Computed values

Ti4VN5 in R-3m, +0.75% biaxial strain in the (11-20) plane by DFT-PBEsol -> density of electronic states g(E) within roughly 0.2 eV on either side of the Fermi level 0.457 states/eV per atom, ΔE vs. the undeformed cell 1.972 meV atom⁻¹, mean biaxial stress (tension positive) 4.634 GPa
ordered ZrSi0.5Ge0.5 in Pmn21, (001) biaxial strain, ε = -2% by DFT (LDA) -> density of electronic states g(E) within roughly 0.2 eV on either side of the Fermi level 0.255 states/eV per atom, ΔE vs. the undeformed cell 14.52 meV atom⁻¹, mean biaxial stress (tension positive) -6.929 GPa
InSbSeTe2, sheet, on the lattice of BiSbSeTe2 by DFT-PBE -> avg. NN distance rNN 2.960 Å, thickness between the outermost atoms 6.742 Å, mean In-site bond distance (CN = 6) 2.963 Å
O3-NaCoO2 by GW (G₀W₀@PBE) -> calculated minimum direct energy gap 1.960 eV
Zn2TiSnO6 in C2/m by DFT-PBE -> mean Sn-site bond distance (CN = 6) 2.088 Å
InNbC2 in P63mc by DFT-PBEsol (remark: doubtful) -> density 6.419 g/cm^3, mean In-site bond distance (CN = 4) 2.211 Å
LaIrGe3 in I4mm by DFT (LDA) -> density of electronic states g(E) within roughly 0.2 eV on either side of the Fermi level 0.293 states/eV per atom
ordered NiMo0.5W0.5Si4 in C222 by WC -> density of electronic states g(E) within roughly 0.4 eV on either side of the Fermi level 0.665 states/eV per atom